Q: What does DFT (PBEsol) give for Ti4Cu2AlPt3 (space group No. 38)?
A: The atomic volume is 14 Å3/atom.

Task: estimate the HSE06 hybrid DFT result for wurtz-stannite Cu2CdSiSe4.
Answer: calculated maximum gap around the Fermi energy 1.576 eV and calculated highest occupied to lowest unoccupied eigenvalue gap 1.576 eV

Q: What does DFT (PBEsol) give for a (100)-oriented surface of RbBi2Br7 (space group No. 2) (14.7 Å film)?
A: The valence band maximum below the vacuum level is 6.6 eV.

Q: What does DFT (PBEsol) give for Pb substituting for In in La3RhIn3Si2 (space group P31m) (1 in 9)?
A: The substitution energy E_sub is 0.5 eV.

Task: estimate the r2SCAN+SOC result for a (11-20)-oriented surface of CaPtAl2 (space group No. 160) (4.3 Å film) (remark: doubtful: it includes the strain energy of another functional's geometry).
Answer: surface formation energy 1.2 J m-2

Q: What does r2SCAN meta-GGA give for a neutral vacancy on the arsenic sublattice in Yb4Rh7As6 (space group No. 229) (34-atom cell) (remark: doubtful; 4f moments left out)?
A: The net spin magnetisation per cell is 0.001 Bohr magnetons.

Task: estimate the WC result for a (100)-oriented surface of BaMgSnAs2 (space group No. 36) (6.8 Å film).
Answer: electronic DOS in a window of about ±0.2 eV centered on the Fermi energy 0.266 states/eV per atom

Q: What does MGGAC give for CaNi4O8 (space group No. 166)?
A: The highest spin moment of any atom is 1.693 Bohr magnetons.

Task: estimate the r2SCAN meta-GGA result for a substitutional palladium impurity at the rhodium site (site 1 of 2) in RhAl2 (space group No. 189) (16.7% Pd).
Answer: a-axis lattice constant 7.117 angstrom, unit-cell edge length c 2.947 angstrom, average distance from the dopant site to its 11 nearest neighbors 2.653 angstrom and change in average atomic volume 0.761 %

Q: What does r2SCAN meta-GGA give for a substitutional rhenium impurity at the aluminum site (site 3 of 3) in WAl5 (space group No. 182) (1 in 30)?
A: The electronic DOS in a window of about ±0.4 eV centered on the Fermi energy is 0.262 states/eV per atom.

Q: What does DFT (PBEsol) give for Pd substituting for Ru in Ru (space group Fm-3m) (1 in 27)?
A: The substitution energy E_sub is 0.2 eV.

Q: What does r2SCAN+rVV10 give for a (110)-oriented surface of Ti2Ni2GeSi (space group No. 26) (9.7 Å film)?
A: The surface formation energy is 3.0 J m-2.

Q: What does PET-OMat-S (machine-learned potential) give for VNbO4 (space group No. 51) (remark: without LO-TO splitting)?
A: The highest-frequency Γ mode without LO–TO splitting is 891 cm⁻¹.

Q: What does r2SCAN meta-GGA give for Hf3Rh4Pt (space group No. 123)?
A: The atomic volume is 16 Å3/atom.

Task: estimate the r2SCAN meta-GGA result for a neutral vacancy on the strontium sublattice in SrPd2ZnGa (space group No. 119) (25-atom cell, from the pure elements).
Answer: formation energy 3.5 eV

Q: What does HSE06 hybrid DFT give for Ti3CuGa3 (space group No. 12)?
A: The calculated bandgap energy is 0.0 eV.